rVV10 gives GeAs2Te4 (R-3m) (remark: without LO-TO splitting) a highest Γ-point phonon frequency of 179 1/cm.

PBEsol+U gives Ni2PbO4 (Fd-3m) a mean atomic volume of 11 Å^3/atom.

DFT-PBEsol gives Ga3SiCN3 (Pm) (remark: without LO-TO splitting) a highest Γ-point phonon frequency of 792 1/cm.

PET-OMat-S (machine-learned potential) gives AgAl5 (P2/m) a bulk modulus K of 81 GPa.

r2SCAN+rVV10 gives TiNbMoSi (P4mm) (on the lattice of TiNbMoGa) an average DOS within approximately ±0.2 eV of the Fermi level of 0.691 states/eV per atom and a mean Fermi speed of 3.304 10⁵ m/s.

MS2 predicts that CaMn2As2 (P-3m1) (remark: not the ground state) has a net spin moment of 1.9 μ_B/atom.

PET-OMAD-S (machine-learned potential) gives In5PAsSb3 (Imm2) a ΔHf of -0.1 eV atom⁻¹.

r2SCAN+rVV10+SOC gives Cs2HgGeSe4 (I-42m) (-2.4% uniaxial strain along [110]) a mean atomic volume of 32 Å^3/atom.

vdW-DF2 gives Tl2ZrF6 (P-3m1) (+1% biaxial strain in the (0001) plane) a strain energy per atom of 0.520 meV atom⁻¹ and an average in-plane normal stress (+ tensile, − compressive) of 0.591 GPa.

DFT (LDA) predicts that AgPCO (P21/m) has a ΔHf of -0.1 eV atom⁻¹.

DFT-PBEsol predicts that Mg5Ni (P4/mmm) has a mean atomic volume of 19 Å^3/atom.

GW (G₀W₀@HSE06) gives SO3 (P21/c) (+3% biaxial strain in the (010) plane, other dimensions held) a calculated Eg^dir of 9.849 eV.

PET-MAD-S 1.6 (machine-learned potential) gives CsZnTlCl4 (I4mm) a stiffness matrix element C44 of 2.26 GPa and a VRH Poisson's ratio of 0.325.

DFT-PBEsol predicts that Pb5S4Se (C2/m) has a cell length a of 13.93 Å, a cell length b of 4.202 Å, a unit-cell parameter c of 10.29 Å, a crystallographic density Dx of 7.871 g/cm³, a mean nearest-neighbour (NN) spacing of 2.953 Å and an angle between the a and c axes of the conventional cell of 119.5 deg.

PET-OMAD-S+D3(BJ) (machine-learned potential) predicts that BeZnO2 (I-42d) (+1% biaxial strain in the (100) plane) has a mean atomic volume of 9 Å^3/atom.

DFT-r2SCAN gives La2YCuO6 (P2/m) a mean atomic volume of 14 Å^3/atom.